First-principles data

[r²SCAN] orthorhombic RbGe3As3 (Pnma, orthorhombic): lowest antisite pair formation energy = 0.31 eV
[r2SCAN+rVV10] rock-salt SnTe (Fm-3m): lowest antisite pair formation energy = 1.57 eV
[r²SCAN] HfIrZn (Pnma), elements: metals: lowest antisite pair formation energy = 1.40 eV
[r²SCAN] rhombohedral Ge5Te6 (R-3m, rhombohedral): lowest antisite pair formation energy = 0.75 eV